DFT-LDA gives MgTl2N2 (R-3m) (remark: doubtful) a density of states within about 0.2 eV of the Fermi level of 0.034 states/eV per atom.

GGA-PBE predicts that VMoN2 (P4/mmm) has a density of states within about 0.2 eV of the Fermi level of 0.797 states/eV per atom, a spin polarisation near the Fermi level of 15.47 % and a largest spin moment on one atom of 0.547 μB.

GGA-PBEsol gives CuPbAs (P42/mmc) a density of states within about 0.2 eV of the Fermi level of 0.220 states/eV per atom, an elastic constant C11 of 121.0 GPa, an elastic constant C12 of 28.12 GPa, an elastic constant C13 of 35.41 GPa, an elastic constant C33 of 54.10 GPa and an elastic constant C44 of -2.45 GPa.

GGA-PBEsol gives a freestanding sheet of iron(II) chloride (FeCl2) a density of states within about 0.2 eV of the Fermi level of 0.840 states/eV per atom, a spin polarisation near the Fermi level of -100 % and a largest spin moment on one atom of 3.538 μB.

GGA-PBE gives distrontium iridium tetroxide (Sr2IrO4) (I4/mmm) (under 1.5 GPa) a density of states within about 0.2 eV of the Fermi level of 0.545 states/eV per atom.

GGA-PBE gives TaTi3Si2Ge2 (Pmmm) a density of states within about 0.2 eV of the Fermi level of 0.621 states/eV per atom.

GGA-PBE predicts that ordered Sn0.5Ge0.5 (Cm) ((001) in-plane biaxial strain of -1%) has a density of states within about 0.2 eV of the Fermi level of 0.429 states/eV per atom, an energy relative to the unstrained cell of 1.758 meV/atom and a mean in-plane stress, positive in tension of -1.044 GPa.

GGA-PBEsol gives AIS (AgInS2) (R-3m) (remark: doubtful) a density of states within about 0.2 eV of the Fermi level of 0.148 states/eV per atom and a mean Fermi velocity of 3.601 10⁵ m/s.

GGA-PBE predicts that Ni3Cu3Sn2 (Pmm2) (+4.5% shear strain between [010] and [001]) has a density of states within about 0.2 eV of the Fermi level of 0.537 states/eV per atom, an energy relative to the unstrained cell of 3.347 meV/atom and a shear stress of 1.781 GPa.

GGA-PBE gives Zr2PtNi (Amm2) ((001) in-plane biaxial strain of +0.75%) a density of states within about 0.2 eV of the Fermi level of 0.637 states/eV per atom and a mean Fermi velocity of 3.399 10⁵ m/s.

DFT-LDA gives BaReBi2 (I-4m2) a density of states within about 0.2 eV of the Fermi level of 0.835 states/eV per atom.

AM05 predicts that ordered Ba0.5Ca0.5NbO3 (P4/mmm) (under uniaxial strain of +1.5% in the [100] direction) has a density of states within about 0.2 eV of the Fermi level of 0.241 states/eV per atom.

rev-vdW-DF2 predicts that WZrSb2Cl2 (P-6m2) has a density of states within about 0.2 eV of the Fermi level of 0.479 states/eV per atom.

PBE+D3(BJ) predicts that Nb2S3Se (P3m1) has a density of states within about 0.2 eV of the Fermi level of 0.881 states/eV per atom, a shear modulus (Hill average) of 18.49 GPa, a Young's modulus (Hill average) of 49.90 GPa, an elastic constant C11 of 171.2 GPa, an elastic constant C12 of 59.93 GPa and an elastic constant C13 of 13.47 GPa.

RPBE gives diamond-cubic Ge (Fd-3m) (remark: doubtful) a density of states within about 0.2 eV of the Fermi level of 0.027 states/eV per atom.

LAK gives Nb2WMo2 (I4/mmm) (-4.5% uniaxial strain along [100], other dimensions held) a density of states within about 0.2 eV of the Fermi level of 0.491 states/eV per atom.

GGA-PBEsol predicts that Rh3Co7 (P3m1) (-2% biaxial strain in the (0001) plane) has a density of states within about 0.2 eV of the Fermi level of 1.047 states/eV per atom, a spin polarisation near the Fermi level of -21.78 %, a largest spin moment on one atom of 1.710 μB and a mean in-plane stress, positive in tension of -12.13 GPa.

PBE+D3(BJ) predicts that VSSe (P-6m2) (+1% biaxial strain in the (0001) plane) has a density of states within about 0.2 eV of the Fermi level of 0.462 states/eV per atom, a spin polarisation near the Fermi level of -33.81 %, a largest spin moment on one atom of 0.801 μB, an energy relative to the unstrained cell of 1.813 meV/atom and a mean in-plane stress, positive in tension of 1.907 GPa.

rSCAN predicts that Ni6In2BiSb (Pmm2) ((100) in-plane biaxial strain of +1%) has a density of states within about 0.2 eV of the Fermi level of 0.563 states/eV per atom.

DFT-LDA predicts that MnCo (Pm-3m) ((111) in-plane biaxial strain of +3%) has a density of states within about 0.2 eV of the Fermi level of 1.030 states/eV per atom, a mean Fermi velocity of 2.689 10⁵ m/s, a spin polarisation near the Fermi level of 79.84 %, a largest spin moment on one atom of 2.599 μB, an energy relative to the unstrained cell of 28.46 meV/atom and a mean in-plane stress, positive in tension of 13.45 GPa.

GGA-PBEsol gives Hf2AuCuSi4 (P-4m2) ((110) in-plane biaxial strain of -0.8%) a density of states within about 0.2 eV of the Fermi level of 0.381 states/eV per atom, an energy relative to the unstrained cell of 1.971 meV/atom and a mean in-plane stress, positive in tension of -2.533 GPa.

WC predicts that Fe2PtNi (Pmm2) has a density of states within about 0.2 eV of the Fermi level of 0.893 states/eV per atom, a mean Fermi velocity of 2.928 10⁵ m/s, a spin polarisation near the Fermi level of -46.46 % and a largest spin moment on one atom of 2.629 μB.

vdW-DF2 predicts that AgBi (P4/mmm) has a density of states within about 0.2 eV of the Fermi level of 0.427 states/eV per atom, a mean Fermi velocity of 10.40 10⁵ m/s, a Drude plasma energy (mean over directions) of 6.805 eV, a Drude plasma energy (in the basal plane) of 7.181 eV, a Drude plasma energy (along c) of 5.981 eV and a resistivity times mean free path, ρλ (mean over directions) of 11.59 10⁻¹⁶ Ω m².

r²SCAN gives niobium metal (Nb) (Im-3m) a density of states within about 0.2 eV of the Fermi level of 1.472 states/eV per atom and a mean Fermi velocity of 5.794 10⁵ m/s.

optB86b-vdW gives Li2IrGa (F-43m) a density of states within about 0.2 eV of the Fermi level of 0.292 states/eV per atom and a mean Fermi velocity of 8.158 10⁵ m/s.

GGA-PBE gives Ni3Fe (I4/mmm) (under uniaxial strain of +1.5% in the [110] direction) a density of states within about 0.2 eV of the Fermi level of 1.020 states/eV per atom, a mean Fermi velocity of 2.377 10⁵ m/s, a spin polarisation near the Fermi level of -68.51 %, a largest spin moment on one atom of 2.834 μB, an energy relative to the unstrained cell of 1.768 meV/atom and a uniaxial stress, positive in tension of 3.494 GPa. Measurements on unstrained Ni3Fe (Cu3Au type (L1_2), Pm-3m) find an ordered moment of 2.97 μB (for Fe, 298 K, neutron diffraction and magnetization).

r²SCAN predicts that rock-salt silicon carbide (Fm-3m) has a density of states within about 0.2 eV of the Fermi level of 0.128 states/eV per atom.

WC gives Rh2NiSn (Fm-3m) a density of states within about 0.2 eV of the Fermi level of 1.262 states/eV per atom, a mean Fermi velocity of 1.858 10⁵ m/s, a spin polarisation near the Fermi level of -69.03 % and a largest spin moment on one atom of 0.589 μB.

GGA-PBE predicts that Sr2PbNbO6 (P4/mmm) has a density of states within about 0.2 eV of the Fermi level of 0.059 states/eV per atom.

GGA-PBEsol gives In2AlAs3 (P-3m1) a density of states within about 0.2 eV of the Fermi level of 0.509 states/eV per atom.

SCAN gives rock-salt ZrN (Fm-3m) a density of states within about 0.2 eV of the Fermi level of 0.322 states/eV per atom, a mean Fermi velocity of 10.53 10⁵ m/s, a shear modulus (Hill average) of 155.7 GPa, a Young's modulus (Hill average) of 390.8 GPa, an elastic constant C11 of 561.0 GPa and an elastic constant C12 of 117.8 GPa. Measurements on it find a shear modulus of 153 GPa (rock salt, average shear modulus), a Young's modulus of 510 GPa (fcc), a C11 of 471 GPa (rock salt) and a C12 of 88 GPa (rock salt).

GGA-PBEsol gives Pt3Zn3Sn2 (Pmm2) (under uniaxial strain of +2% in the [100] direction) a density of states within about 0.2 eV of the Fermi level of 0.289 states/eV per atom, an energy relative to the unstrained cell of 0.988 meV/atom and a uniaxial stress, positive in tension of 1.141 GPa.